Computed values

Calculations on Lu on Hf's site next to W on Hf's site in monoclinic HfO2 in P21/c (charge 0, spin 1/2, about C1 symmetry, nucleus: O with 1 W at 2.12 Å and 3 Hf at 2.17 to 2.27 Å, 2.12 Å from the atom with the most spin) with PBEsol on HSE06 geometries yield a ¹⁷O isotropic hyperfine coupling constant of 0.33 MHz, an anisotropic ¹⁷O hyperfine coupling constant b (A∥ = a + 2b) of -4.94 MHz, a nuclear quadrupole coupling constant of ¹⁷O of -2.19 MHz and a net unpaired spin inside the atomic Voronoi polyhedron of 0.042 electrons.